We ran HSE06 on ULa2O6 (11-20) (P-3m1, trigonal) (7.8 Å thick) and found that its γ_surf is 0.89 J m-2.

When the (010) surface of MgNd2TiO6 (P21/c) (8.4 Å film) is calculated with SevenNet-0+D3(BJ) (machine-learned potential), the γ_surf is 1.50 J m-2.

We ran SevenNet-0 (machine-learned potential) on PtPdNi2 (11-20) (R3m, rhombohedral) (8.0 Å thick) and found that its γ_surf is 1.83 J m-2.

When Sc2Te (100) (C2/m, monoclinic) (22.5 Å thick) is calculated with HSE06 (remark: doubtful: it includes the strain energy of another functional's geometry), the γ_surf is 0.60 J m-2.

We ran r2SCAN on FrAuSe (100) (Cmcm, orthorhombic) (3.6 Å thick) and found that its γ_surf is 0.19 J m-2.

When LaInOSe2 (110) (Aem2, orthorhombic) (10.6 Å thick) is calculated with HSE06, the γ_surf is 0.50 J m-2.

We ran PBEsol on Ti6MoCo5 (001) (Immm, orthorhombic) (12.6 Å thick) and found that its γ_surf is 2.17 J m-2.

When CsCl-type VRu (110) (16.8 Å thick) is calculated with HSE06 (remark: doubtful: it includes the strain energy of another functional's geometry), the γ_surf is 2.38 J m-2.